Computed values

At the DFT (r2SCAN) level, O₄ScV₂ in #141 (remark: with most of the surface rearranged) shows an elongation of the equilibrium shape of 1.18, a flatness of the equilibrium shape of 1, a share of the equilibrium shape on its main form of face of 50 %, a mean surface energy of the equilibrium shape of 1.48 J/m², a formation energy of a 5 nm particle of -2.812 eV per atom and a sphericity of the equilibrium shape of 0.91. According to DFT (r2SCAN), IrO₄Sc in #14 has an elongation of the equilibrium shape of 1.15, a flatness of the equilibrium shape of 1.14, a share of the equilibrium shape on its main form of face of 22 %, a mean surface energy of the equilibrium shape of 1.40 J/m², a formation energy of a 5 nm particle of -1.929 eV per atom and a sphericity of the equilibrium shape of 0.92.